Computed values

1. pristine Al(111) after an uptake of 4.8 O atoms nm⁻², recoil ejection of Al from the surface, outward normal recoil of Al (8 Al-Al, 2 Al-O surface bonds, depth 0.70 Å below the top atom), cell area 0.83 nm², 0 K: DFT (r2SCAN) ⟨d(Al-Al)⟩ to the surface before the kick 2.87 Å, mean length of its Al-O bonds to the surface before the kick 1.83 Å, Bader charge on the kicked Al atom before the kick 1.34 e, mean Bader charge on the bonded Al neighbors before the kick 0.36 e, mean Bader charge on the bonded O neighbors before the kick -1.75 e